Simulation summary

rev-vdW-DF2 run on HfSSe (space group R3m, no. 160) finished: VRH shear modulus G = 19.74 GPa, Young's modulus (Voigt–Reuss–Hill average) = 50.60 GPa, elastic modulus C11 = 136.6 GPa, elastic modulus C12 = 49.53 GPa, elastic modulus C13 = 8.12 GPa
LDA run on wurtzite BP (space group P63mc) finished: VRH shear modulus G = 162.5 GPa, Young's modulus (Voigt–Reuss–Hill average) = 370.6 GPa, energy per atom referenced to the P6̄m2 structure = -542.3 meV per atom, ν_VRH = 0.140, empirically predicted hardness HV = 24.54 GPa; vs experiment: BP (F-43m): shear modulus 136 GPa, Young's modulus 324 GPa, Poisson's ratio 0.19; BP (sphalerite, F-43m): microindentation hardness 37 GPa (low-temperature form)
MACE-MPA-0 (machine-learned potential) run on ordered PbGe₂.₅Si₂.₅ (space group Pm, no. 6) finished: VRH shear modulus G = 26.30 GPa, Young's modulus (Voigt–Reuss–Hill average) = 69.13 GPa
SevenNet-l3i5 (machine-learned potential) run on Cd₂TiO₄ (space group Pbam, no. 55) finished: VRH shear modulus G = 45.68 GPa, Young's modulus (Voigt–Reuss–Hill average) = 124.1 GPa
MACE-MPA-0 (machine-learned potential) run on lithium indium telluride (space group Imma, no. 74) finished: VRH shear modulus G = 14.18 GPa, Young's modulus (Voigt–Reuss–Hill average) = 36.57 GPa, highest zone-center phonon frequency of the computed cell = 207.4 1/cm, relative energy E_rel (reference: R3̄m ordering) = 23.15 meV per atom, ν_VRH = 0.289, polycrystalline longitudinal sound velocity = 2.924 km s⁻¹
PET-OMat-S (machine-learned potential) run on GaY₃N₄ (space group P4̄3m, no. 215) finished: VRH shear modulus G = 32.39 GPa, Young's modulus (Voigt–Reuss–Hill average) = 88.47 GPa, elastic modulus C11 = 137.2 GPa, elastic modulus C12 = 96.14 GPa, elastic modulus C44 = 43.98 GPa, ν_VRH = 0.366
SevenNet-0 (machine-learned potential) run on c-zirconia finished: VRH shear modulus G = 93.13 GPa, Young's modulus (Voigt–Reuss–Hill average) = 245.6 GPa, elastic modulus C11 = 445.3 GPa, elastic modulus C12 = 115.9 GPa, elastic modulus C44 = 62.36 GPa, ν_VRH = 0.319; vs experiment: Young's modulus 210 GPa (cubic), C11 410 GPa (cubic, single crystal, Y2O3-stabilised, 4-20 wt% Y2O3), C12 110 GPa (cubic, single crystal, Y2O3-stabilised, 4-20 wt% Y2O3), C44 60 GPa (cubic, single crystal), Poisson's ratio 0.31 (cubic, 298 K); ZrO2 (monoclinic, P21/c): shear modulus 96.5 GPa
MEAM (force field) run on FeCoNi (space group I4mm, no. 107) finished: VRH shear modulus G = 70.22 GPa, Young's modulus (Voigt–Reuss–Hill average) = 187.9 GPa, elastic modulus C11 = 345.6 GPa, elastic modulus C12 = 85.07 GPa, elastic modulus C13 = 148.2 GPa, elastic modulus C33 = 284.9 GPa; vs experiment: FeCoNi (Fm-3m): shear modulus 60 GPa (polycrystal); FeCoNi (fcc, Fm-3m): Young's modulus 162.3 GPa (tensile test)